Calculated properties

We ran r²SCAN+rVV10 on the added Ir atom (originally bonded to 3 Ir) carrying 2 Cl and 2 CO on Ir(111) with a single adatom (1.59 nm² supercell) (remark: a state may be metastable) and found that its Bader charge of the Ir atom is 0.62 e, its total Bader charge of the ligands is -1.30 e, its outward displacement Δz of the iridium atom is 0.23 Å, its length of the shortest bond between Ir and a surface atom is 2.54 Å and its number of unbroken bonds between the Ir atom and the surface is 3.